Simulation summary

[r2SCAN] Co atom inserted into amorphous LaAlO₃, net charge +1, mean of per-cell minimum-energy sites (remark: a learned potential made the glass): Bader charge of Co = 0.70 e, net spin moment = 2 μB
[r2SCAN on r2SCAN+rVV10 geometries] bare Co(0001) surface, surface Co atom (bonded to 9 Co, and to C of the adsorbate; 0.2 Å above the adsorbate-free surface's top heavy atom; one of 3 alike) beside intact adsorbed tricarbonyl(1,3-cyclohexadiene)ruthenium, areal coverage of 1.19 per square nanometer: Bader charge of Co (ground state) = 0.10 e, Bader charge of Co (with the core hole, counting its charge) = -0.01 e, local spin moment of Co (ground state) = 1.58 μB, local spin moment of Co (with the core hole) = 0.31 μB, range of the initial-state Co 2p3/2 shifts over the like atoms (highest less lowest) = 0.14 eV